{"compound": "zinc-blende GaP", "space_group": "F-43m", "method": "QSGW", "calculated band gap [eV]": 2.63, "experiment": "band gap = 2.25 eV (zincblende, indirect)"}
{"compound": "monoclinic CaInO2Cl", "space_group": "C2/m", "method": "r2SCAN+rVV10", "net magnetic moment [μB per atom]": 0.00}
{"compound": "orthorhombic Hf3AlC", "space_group": "Cmcm", "system": "dilute Cr solute", "method": "DFT (r2SCAN)", "heat of solution of Cr [eV]": 0.78, "heat of solution of Cr at saturation [eV]": 0.78, "change of volume by one atom of Cr [Å³]": 0.1}
{"compound": "IrO3", "space_group": "R-3c", "system": "interstitial B", "method": "DFT (r2SCAN)", "binding energy of one added B atom [eV]": 6.04, "volume that one added B atom takes up [Å³]": 2.0, "change of the cell's net moment with one B atom added [μB]": 0.00}
{"compound": "tetragonal ZnIn2GeN4", "space_group": "I-42m", "method": "r2SCAN, harmonic", "lowest optical phonon at Γ (negative if imaginary) by r2SCAN [cm⁻¹]": 141, "highest phonon at Γ without the LO shift by r2SCAN [cm⁻¹]": 698, "lowest phonon among the waves that double the cell (negative if imaginary) by r2SCAN [cm⁻¹]": 87, "most imaginary phonon (negative, or 0 if there is none) by r2SCAN [cm⁻¹]": 0, "top of the phonon spectrum by r2SCAN [cm⁻¹]": 717, "mean phonon frequency by r2SCAN [cm⁻¹]": 369}
{"compound": "chalcopyrite MgGeAs2", "method": "HSEsol", "volume [Å³ per atom]": 24.1}
{"compound": "Pb4SnS5", "space_group": "R-3m", "method": "r2SCAN+rVV10", "density [g/cm³]": 7.13, "cohesive energy [eV/atom]": 3.75}
{"compound": "orthorhombic Nb2Si", "space_group": "Pnma", "method": "DFT (r2SCAN)", "net magnetic moment [μB per atom]": 0.00}